Simulation summary

Compound & Space group & System & Method & Remark & Result \\
\hline
silicon (Si) & Fd-3m & ordered alloy formed by replacing 1 out of every 16 Si atoms with Ga, neutral Si15Ga cell of symmetry F-43m, in shear on (111) along [11-2], other stresses relaxed & HSE06 on r2SCAN geometries & on a coarse k-mesh that may miss the band edges & band gap (from the highest filled to the lowest empty level, so zero if the guest adds carriers, at r2SCAN's highest stress) 0.00 eV \\
the Σ37 (610)[001] symmetric tilt grain boundary in diamond-cubic Ge & - & - & r2SCAN & from thin grains and few k-points, so it can be tenths of an eV off; may depend on the cell's size & calculated band gap 0.65 eV \\
aluminum nitride (AlN) & P6_3mc & ordered alloy formed by replacing 1 out of every 8 Al atoms with Si, wurtzite structure, neutral Al7SiN8 cell of symmetry P3m1, in shear on (10-10) along [-12-10], other stresses relaxed & r2SCAN & on a k-mesh that may miss the band edges & calculated band gap (from the highest filled to the lowest empty level, so zero if the guest adds carriers, at 0% shear strain) 0.00 eV; calculated band gap (from the highest filled to the lowest empty level, so zero if the guest adds carriers, at 1.4% shear strain) 0.00 eV; calculated band gap (from the highest filled to the lowest empty level, so zero if the guest adds carriers, at 3.5% shear strain) 0.00 eV; calculated band gap (from the highest filled to the lowest empty level, so zero if the guest adds carriers, at 7% shear strain) 0.00 eV; calculated band gap (from the highest filled to the lowest empty level, so zero if the guest adds carriers, at 10.5% shear strain) 0.00 eV; calculated band gap (from the highest filled to the lowest empty level, so zero if the guest adds carriers, at 14% shear strain) 0.00 eV \\
C & Fd-3m & under a constant hydrostatic pressure of 8 GPa, in shear on (111) along [11-2], other stresses relaxed, stress and strain counted from the hydrostatic state & HSE06 on r2SCAN geometries & on a coarse k-mesh that may miss the band edges & band gap (at r2SCAN's highest stress) 0.00 eV \\